{"compound": "alpha-GaN", "system": "Fe–As defect pair (Fe_Ga–As_N), charge 0, spin 5/2, about C3v symmetry, nucleus: Ga with 4 N at 1.94 to 1.96 Å, 3.22 Å from the atom with the most spin, mean of 6 alike", "method": "r²SCAN on HSE06 geometries", "remark": "the isotropic part lacks core polarization; in a test radical the isotropic part was over 25% off the all-electron value", "isotropic ⁶⁹Ga hyperfine coupling a [MHz]": 8.93, "axial ⁶⁹Ga hyperfine coupling b (A∥ = a + 2b) [MHz]": 1.01}
{"compound": "monoclinic Ga2O3", "system": "substitutional Rh on the Ga site (Rh_Ga), charge +1, spin 1/2, on the Ga site with 6 O at a mean 2.00 Å, about Cs symmetry, nucleus: Ga with 4 O at 1.82 to 1.88 Å, 3.36 Å from the atom with the most spin, mean of 2 alike", "method": "hybrid DFT (HSE06)", "remark": "the isotropic part lacks core polarization", "isotropic ⁶⁹Ga hyperfine coupling a [MHz]": -18.0, "axial ⁶⁹Ga hyperfine coupling b (A∥ = a + 2b) [MHz]": -0.43}